First-principles data

anatase TiO$_2$ (#141), Fe$_{\mathrm{i}}$ center by r2SCAN with HSE06 band edges (remark: further charges may be stable) → (3+/2+) triple donor level below the conduction band 0.98 eV, (2+/+) double donor level below the conduction band 0.46 eV
orthorhombic LaTa$_3$O$_9$ (lanthanum tantalum oxide) (#62), Ta$_{\mathrm{La}}$ center by r2SCAN with HSE06 band edges (remark: further charges may be stable) → (+/4-) transition level below the conduction band 0.19 eV